DFT results

Formula & Space group & Method & Largest lasting magnetic moment of any d shell in the paramagnetic regime [μB] & Highest instantaneous on-site magnetic moment of the d electrons [μB] & Mass enhancement m*/m \\
\hline
tetragonal Hf$_4$MnFe$_3$ & P4/mmm & PBEsol+DMFT & 0.540 & 1.902 & 1.453 \\